crystal, space group, case, theory, remark, result
rutile SnO₂, #136, "vacant Sn site, charge -3, spin 1/2, about C1 symmetry, nucleus: Sn with 6 O at 2.04 to 2.08 Å, 3.97 Å from the atom with the most spin", r2SCAN on HSE06 geometries, the isotropic part lacks core polarization, Fermi contact term of the ¹¹⁹Sn hyperfine interaction 32.1 MHz; anisotropic part (A∥ − a)/2 of the ¹¹⁹Sn hyperfine interaction -0.38 MHz
"MoOCl₄ + BCl₃ → Mo(BCl₂O)Cl₅ (addition, gas phase)", -, -, PW6B95-D3(BJ)//ωB97X-D3(BJ), not checked against measurements, "ΔH_TS (298 K, singlet, step 1 of 2, vs. separated reactants) 47.8 kJ mol⁻¹"
gaseous LuI3, -, name: lutetium triiodide, binary-encounter-Bethe (BEB) theory on Hartree-Fock orbitals with an ωB97M-V threshold, not checked against measurements; Hartree-Fock's electronic state may differ from DFT's, total electron-impact ionization cross section at 10 eV 0.0754 Å²; total electron-impact ionization cross section at 12 eV 1.78 Å²; total electron-impact ionization cross section at 15 eV 5.79 Å²; total electron-impact ionization cross section at 20 eV 10.7 Å²; total electron-impact ionization cross section at 30 eV 15.9 Å²; total electron-impact ionization cross section at 50 eV 18.7 Å²
"tetragonal (P42/nmc) HfO2 with Si on 12.5% of the cation sites, with the dopants filling adjacent cation planes in turn, normal to the polar phase's c axis", -, "stress-free, Hf28Si4O64 cell", r2SCAN+rVV10, "the tetragonal cell is distorted, and is tetragonal only on average", volume/cation 32.51 Å3
pair of neutral N and Zr atoms in vacuum, -, best candidate found for the electronic ground state, scalar-relativistic r2SCAN, -, HOMO energy at 1 Å -2.92 eV; HOMO energy at 1.1 Å -3.10 eV; HOMO energy at 1.2 Å -3.33 eV; HOMO energy at 1.3 Å -3.58 eV; HOMO energy at 1.4 Å -3.84 eV; HOMO energy at 1.5 Å -4.09 eV
amorphous SiO₂ surface with an OH density of 4.1 nm⁻², -, "butyl(dimethylamino)dimethylsilane adsorbed, cell footprint 1.45 nm², gas pressure set to 10 Pa", transition-state theory on ωB97M-V//r2SCAN+rVV10, not checked against measurements; one patch of a glass that a learned potential made; the slab has a lower form, "lg θ_eq for molecular adsorption at 250 °C, with no reactions considered -4.7"
low-density a-InGaZnO₄ (ρ = 5.24 g/cm³), -, "Ga atom (bonded to 4 O; 3.04 Å from the defect) at an O vacancy (charge +2; the missing O was bonded to 1 In, 1 Ga and 1 Zn; nearest metals Zn at 2.2 Å, Ga at 3.0 Å, Zn at 3.4 Å, In at 3.4 Å and Zn at 3.4 Å)", HSE06 on r2SCAN geometries, such values missed their lab check; a learned potential made the glass; the structure isn't a minimum in HSE06; includes a lasting rearrangement of the glass, gallium-71 quadrupolar coupling C_Q 24.5 MHz
a-InGaO (In:Ga = 1:5), -, "O atom (bonded to 2 In and 1 Ga; 2.77 Å from the defect) at an O vacancy holding two H (charge 0; as two H on metals; the missing O was bonded to 1 In and 3 Ga; nearest metals Ga at 2.1 Å, Ga at 2.1 Å, In at 2.3 Å, Ga at 2.8 Å and In at 3.5 Å)", LAK on r2SCAN geometries, such values missed their lab check; a learned potential made the glass, electric quadrupole coupling constant C_Q of the O-17 nucleus 4.45 MHz
monoclinic ZrO₂, #14, "C-Ge pair (C_O–Ge_Zr), charge -2, on the O site with 4 Zr at 2.15 to 2.27 Å, atom: Zr with 6 O at 2.07 to 2.29 Å and 1 C at 2.26 Å, 2.3 Å from the defect", PBEsol ΔSCF on r2SCAN geometries, "such values missed their lab check, which had only other elements", binding-energy shift of the Zr 3d photoemission peak from its position in the defect-free material -1.21 eV
Al7BN8, Cm, "interstitial O, an ordered alloy", DD-RSH-CAM, the guest may have taken a host atom's site, d_NN(O–Al) at q = +4 1.77 Å; d_NN(O–Al) at q = +2 1.76 Å; d_NN(O–Al) at q = +1 1.78 Å; d_NN(O–Al) at q = 0 1.79 Å
surface reaction Si₂H₆(ads) + F(ads) → SiH₃SiH₂(ads) + HF(ads) on Mo(110) bearing 10.7 preadsorbed F per nm², -, slab cell with a surface area of 1.12 nm², r2SCAN+rVV10//rev-vdW-DF2, "the same calculation in rev-vdW-DF2 missed its lab check on clean surfaces' barriers; the layer rearranges into a higher form than its reference, and a lower one may exist; an adsorbed state may be short-lived; it may split as it lands; the layer has a lower arrangement that the search missed; a lower minimum lies just before the saddle", ΔE‡ from the separately adsorbed reactants 0.92 eV
silicon (100) surface in the 2×1 reconstruction with one chlorine atom at each end of every dimer, -, "etch step (*Si)2(*SiCl)CCl + HCl(g) → (*Si)(*SiCl)CHCl + *SiCl (HCl breaking the C-Si back bond; C in place of the reacting Si atom), A_cell = 1.18 nm²", transition-state theory on rev-vdW-DF2//r2SCAN+rVV10, r2SCAN+rVV10 missed its lab check on barriers; a higher saddle may lie on the way, log10 of the reaction rate per free site in s⁻¹ from the gas phase at 1 Torr and 25 °C -24.4; log10 of the reaction rate per free site in s⁻¹ from the gas phase at 1 Torr and 250 °C -12.8; log10 of the reaction rate per free site in s⁻¹ from the gas phase at 1 Torr and 600 °C -6.5; common logarithm of the rate coefficient in s⁻¹ for crossing the barrier from the adsorbed state at 25 °C -18.2; common logarithm of the rate coefficient in s⁻¹ for crossing the barrier from the adsorbed state at 250 °C -5.8